Simulation summary

When Cu<sub>4</sub>Si (I4/m, tetragonal) (-0.5% axial strain in the [110] direction) is calculated with DFT (PBEsol), the calculated bandgap is 0.00 eV.

We ran r²SCAN0 on C<sub>8</sub>H<sub>12</sub>Se<sub>4</sub> (P-1, triclinic) and found that its calculated bandgap is 2.87 eV.

When FeCoPd<sub>5</sub> (R3m, rhombohedral) is calculated with r2SCAN meta-GGA, the cell volume per atom is 14.2 Å^3/atom.

When Mg<sub>2</sub>OsGa<sub>3</sub> (R-3m, rhombohedral) is calculated with BEEF-vdW (remark: doubtful: it includes the strain energy of another functional's geometry), the formation energy from the elements is -0.14 eV/atom.

When Fe2Pd2Ni5 (C2/m) (+3% biaxial strain in the (010) plane, other dimensions held) is calculated with r2SCAN meta-GGA, the average DOS within approximately ±0.2 eV of the Fermi level is 0.707 states/eV per atom, the spin polarisation of the electronic states near the Fermi level is -60.97 %, the maximum local spin moment is 3.304 μ_B, the total energy per atom referenced to zero strain is 25.68 meV atom⁻¹ and the average in-plane normal stress (+ tensile, − compressive) is 10.62 GPa.

We ran MACE-MPA-0 (machine-learned potential) on Al<sub>5</sub>NAs<sub>2</sub>Sb<sub>2</sub> (R3m, rhombohedral) and found that its formation energy from the elements is -0.23 eV/atom.

When NaYSSe (R3m, rhombohedral) is calculated with DFT-LDA, the conduction-band effective mass is 0.53 m_e.

When CdOsBr6 (R-3) is calculated with r2SCAN meta-GGA, the cell volume per atom is 27.1 Å^3/atom.

We ran HSE06 hybrid DFT on Ca<sub>2</sub>Ni<sub>2</sub>O<sub>5</sub> (P4/mmm, tetragonal) (under biaxial strain of +3.6% in the (110) plane) (remark: doubtful) and found that its calculated bandgap is 0.73 eV.

When Ti2BiSb3 (Fmm2) is calculated with HSE06 hybrid DFT, the calculated bandgap is 0.00 eV.

When MoRu<sub>12</sub> (Im-3, cubic) (lattice parameters set to MoAl<sub>12</sub> values) is calculated with DFT (PBEsol), the average DOS within approximately ±0.4 eV of the Fermi level is 1.351 states/eV per atom.

We ran DFT-LDA on CsUAuS<sub>3</sub> (Cmcm, orthorhombic) and found that its average DOS within approximately ±0.4 eV of the Fermi level is 1.040 states/eV per atom, its spin polarisation of the electronic states near the Fermi level is 95.45 % and its maximum local spin moment is 1.976 μ_B.

We ran r2SCAN meta-GGA on MgSnO<sub>3</sub> (Cmcm, orthorhombic) and found that its crystallographic density D<sub>x</sub> is 5.865 g/cc, its average nearest-neighbor distance is 2.062 angstrom, its cell length a is 2.997 angstrom, its lattice parameter b is 9.772 angstrom, its unit-cell parameter c is 7.386 angstrom and its average distance from the Sn site to its 6 nearest neighbors is 2.075 angstrom.

We ran DFT (PBEsol) on Na<sub>2</sub>TlPS<sub>4</sub> (I-42m, tetragonal) (remark: doubtful: the cell is unstable against strain in DFT) and found that its stiffness matrix element C11 is 52.10 GPa, its stiffness matrix element C12 is 19.18 GPa, its stiffness matrix element C13 is 16.88 GPa, its stiffness matrix element C33 is 34.14 GPa and its stiffness matrix element C44 is 4.39 GPa.

When Au<sub>6</sub>Sn<sub>5</sub> (C2/c, monoclinic) (lattice parameters set to Cu<sub>6</sub>Sn<sub>5</sub> values) is calculated with r2SCAN meta-GGA, the calculated bandgap is 0.00 eV.

When SbGaN<sub>2</sub> (P-3m1, trigonal) (lattice parameters set to AlGaN<sub>2</sub> values) is calculated with r2SCAN meta-GGA, the stiffness matrix element C33 is 745.5 GPa, the stiffness matrix element C44 is 149.4 GPa, the Hill-averaged Poisson ratio is 0.390, the polycrystalline longitudinal sound velocity is 8.792 km s⁻¹, the transverse acoustic velocity v<sub>T</sub> in polycrystalline form is 3.733 km s⁻¹ and the elastic Debye temperature θ<sub>D</sub> is 608.0 K.

We ran r2SCAN meta-GGA on HfMn2Zn3 (P4/mmm) (on the lattice of HfTi2Zn3) and found that its total magnetic moment per atom is 1.25 Bohr magnetons per atom.

We ran PET-OMAD-S (machine-learned potential) on Cd3ZnTe2Se2 (Pm) (P1 order with 58% unlike pairs) and found that its bulk modulus is 47 GPa.

We ran vdW-DF2 on VSn<sub>2</sub>PtS<sub>8</sub> (P2/m, monoclinic) (remark: doubtful: it includes the strain energy of another functional's geometry) and found that its formation energy from the elements is -0.48 eV/atom.

When Sr<sub>2</sub>CuN<sub>2</sub>O<sub>8</sub> (C2/m, monoclinic) is calculated with DFT-LDA, the maximum local spin moment is 0.000 μ_B.

We ran r2SCAN meta-GGA on palmierite-type Ba<sub>3</sub>Nb<sub>2</sub>O<sub>8</sub> (R-3m, rhombohedral) and found that its calculated bandgap is 5.26 eV.

When AgBC<sub>4</sub>N<sub>4</sub> (P-43m, cubic) is calculated with rMGGAC, the calculated lowest direct bandgap is 4.563 eV.

When Ruddlesden–Popper Sr<sub>3</sub>Ti<sub>2</sub>O<sub>7</sub> (I4/mmm, tetragonal) (under biaxial strain of -4.5% in the (110) plane) is calculated with rigid-ion Morse (force field), the total energy per atom referenced to zero strain is 54.55 meV atom⁻¹ and the average in-plane normal stress (+ tensile, − compressive) is -15.93 GPa.

We ran DFT (PBEsol) on Ni<sub>6</sub>CuAgGa<sub>4</sub> (I4/mmm, tetragonal) and found that its cell volume per atom is 12.0 Å^3/atom.